Simulation summary

At the HSE06 level, a Be-on-Ga substitution (Be_Ga) in monoclinic Ga2O3 (charge +1, spin 1, on the Ga site with 4 O at a mean 1.84 Å, about C1 symmetry, nucleus: Ga with 6 O at 1.92 to 2.15 Å, 2.15 Å from the atom with the most spin, mean of 2 alike) (remark: a lower, rearranged state exists; the isotropic part lacks core polarization) shows a ⁶⁹Ga A-tensor eigenvalue of least magnitude of -18.7 MHz, a gallium-69 hyperfine parameter along the principal axis of second-strongest coupling of -19.0 MHz and a ⁶⁹Ga A-tensor eigenvalue of largest magnitude of -19.5 MHz.

According to HSE06, the F–In complex (F_N–In_Ga) in wurtzite GaN (P63mc, hexagonal) (charge +1, spin 1/2, about Cs symmetry, nucleus: Ga with 4 N at 1.93 to 1.95 Å, 3.26 Å from the atom with the most spin, mean of 2 alike) (remark: this charge is never the stable one; the isotropic part lacks core polarization) has a ⁶⁹Ga A-tensor eigenvalue of least magnitude of 30.0 MHz, a gallium-69 hyperfine parameter along the principal axis of second-strongest coupling of 30.6 MHz and a ⁶⁹Ga A-tensor eigenvalue of largest magnitude of 36.7 MHz.